First-principles data

## CaV2O5 (space group Pmmn), temperature: 300
Boltzmann equation in r²SCAN+U results
remark: without scattering by spins
Tr(κph)/3 at 300 K from the phonon Boltzmann equation at the r2SCAN+U level: 6.36 W/m·K
lowest directional κL at 300 K (r²SCAN+U): 4.29 W/m·K
lattice thermal conductivity anisotropy κ_max/κ_min at 300 K (r2SCAN+U): 1.9

## cubic CsRbNi2Cr3O12 (space group P2_13, cubic), temperature: 300
Boltzmann equation in r²SCAN+U results
remark: without scattering by spins
Tr(κph)/3 at 300 K from the phonon Boltzmann equation at the r2SCAN+U level: 1.04 W/m·K
lattice thermal conductivity along the least conductive direction at 300 K (BTE, r2SCAN+U): 1.04 W/m·K
ratio of maximum to minimum directional lattice thermal conductivity at 300 K from the Boltzmann transport equation with r2SCAN+U: 1.00

## monoclinic Cu2MgTiO4 (space group P2/m, monoclinic), temperature: 300
Boltzmann equation in r²SCAN+U results
Tr(κph)/3 at 300 K from the phonon Boltzmann equation at the r2SCAN+U level: 9.05 W/m·K
lattice thermal conductivity along the least conductive direction at 300 K (BTE, r2SCAN+U): 5.69 W/m·K
ratio of maximum to minimum directional lattice thermal conductivity at 300 K from the Boltzmann transport equation with r2SCAN+U: 2.34
r2SCAN+U BTE mode-averaged phonon linewidth normalized by frequency at 300 K: 4.13 %
off-diagonal share of the phonon thermal conductivity at 300 K in an r2SCAN+U BTE calculation: 5.32 %

## NaCuO2 (space group Pnma), temperature: 300
Boltzmann equation in r²SCAN+U results
Tr(κph)/3 at 300 K from the phonon Boltzmann equation at the r2SCAN+U level: 13.70 W/m·K
lowest directional κL at 300 K (r²SCAN+U): 3.64 W/m·K
lattice thermal conductivity anisotropy κ_max/κ_min at 300 K (r2SCAN+U): 9.1
r2SCAN+U average phonon linewidth-to-frequency ratio at 300 K: 2.0 %
off-diagonal share of the phonon thermal conductivity at 300 K in an r2SCAN+U BTE calculation: 2.67 %

## KCuO2 (space group Cmcm), temperature: 300
Boltzmann equation in r²SCAN+U results
Tr(κph)/3 at 300 K from the phonon Boltzmann equation at the r2SCAN+U level: 6.30 W/m·K
lowest directional κL at 300 K (r²SCAN+U): 2.10 W/m·K
lattice thermal conductivity anisotropy κ_max/κ_min at 300 K (r2SCAN+U): 6.4
r2SCAN+U average phonon linewidth-to-frequency ratio at 300 K: 2.5 %
off-diagonal share of the phonon thermal conductivity at 300 K in an r2SCAN+U BTE calculation: 4.05 %

## V2O5 (space group C2/m), temperature: 300
Boltzmann equation in r²SCAN+U results
Tr(κph)/3 at 300 K from the phonon Boltzmann equation at the r2SCAN+U level: 1.78 W/m·K
lowest directional κL at 300 K (r²SCAN+U): 0.88 W/m·K
lattice thermal conductivity anisotropy κ_max/κ_min at 300 K (r2SCAN+U): 3.4
r2SCAN+U average phonon linewidth-to-frequency ratio at 300 K: 7.0 %
off-diagonal share of the phonon thermal conductivity at 300 K in an r2SCAN+U BTE calculation: 37.44 %
experimental value: V2O5 (Pmmn): thermal conductivity 4.4 W/(m K) (298 K)

## KLiV2Si4O12 (space group C2/m), temperature: 300
Boltzmann equation in r²SCAN+U results
remark: without scattering by spins
Tr(κph)/3 at 300 K from the phonon Boltzmann equation at the r2SCAN+U level: 8.23 W/m·K
lowest directional κL at 300 K (r²SCAN+U): 1.10 W/m·K
lattice thermal conductivity anisotropy κ_max/κ_min at 300 K (r2SCAN+U): 11.3

## rhombohedral FeAuO2 (space group R-3m, rhombohedral), temperature: 300, grain: 50
Boltzmann equation in r²SCAN+U results
remark: without scattering by spins
Tr(κph)/3 at 300 K from the phonon Boltzmann equation at the r2SCAN+U level: 21.71 W/m·K
lattice thermal conductivity along the least conductive direction at 300 K (BTE, r2SCAN+U): 16.75 W/m·K
ratio of maximum to minimum directional lattice thermal conductivity at 300 K from the Boltzmann transport equation with r2SCAN+U: 1.89
orientationally averaged lattice contribution to the thermal conductivity for a crystallite size of 50 nm at 300 K (DFT+U, r2SCAN functional): 9.1 W/m·K

## rhombohedral MnGe(BO3)2 (space group R-3, rhombohedral), temperature: 300
Boltzmann equation in r²SCAN+U results
remark: without scattering by spins
Tr(κph)/3 at 300 K from the phonon Boltzmann equation at the r2SCAN+U level: 12.97 W/m·K
lowest directional κL at 300 K (r²SCAN+U): 9.20 W/m·K
ratio of maximum to minimum directional lattice thermal conductivity at 300 K from the Boltzmann transport equation with r2SCAN+U: 1.61

## langbeinite-type Cs2Ni2Mo3O12, temperature: 300
Boltzmann equation in r²SCAN+U results
remark: without scattering by spins
Tr(κph)/3 at 300 K from the phonon Boltzmann equation at the r2SCAN+U level: 0.89 W/m·K
lattice thermal conductivity along the least conductive direction at 300 K (BTE, r2SCAN+U): 0.89 W/m·K
ratio of maximum to minimum directional lattice thermal conductivity at 300 K from the Boltzmann transport equation with r2SCAN+U: 1.00

## orthorhombic Mg3MnO4 (space group Cmmm, orthorhombic), temperature: 300
Boltzmann equation in r²SCAN+U results
remark: without scattering by spins
Tr(κph)/3 at 300 K from the phonon Boltzmann equation at the r2SCAN+U level: 19.39 W/m·K
lowest directional κL at 300 K (r²SCAN+U): 17 W/m·K
ratio of maximum to minimum directional lattice thermal conductivity at 300 K from the Boltzmann transport equation with r2SCAN+U: 1.30

## tetragonal CdV2O4 (space group I4_1/a, tetragonal), temperature: 300
Boltzmann equation in r²SCAN+U results
remark: without scattering by spins
Tr(κph)/3 at 300 K from the phonon Boltzmann equation at the r2SCAN+U level: 10.85 W/m·K
lattice thermal conductivity along the least conductive direction at 300 K (BTE, r2SCAN+U): 10.49 W/m·K
ratio of maximum to minimum directional lattice thermal conductivity at 300 K from the Boltzmann transport equation with r2SCAN+U: 1.05

## delafossite silver ferrite (space group R-3m, rhombohedral), temperature: 300
Boltzmann equation in r²SCAN+U results
remark: without scattering by spins
Tr(κph)/3 at 300 K from the phonon Boltzmann equation at the r2SCAN+U level: 20.59 W/m·K
lowest directional κL at 300 K (r²SCAN+U): 17.34 W/m·K
lattice thermal conductivity anisotropy κ_max/κ_min at 300 K (r2SCAN+U): 1.6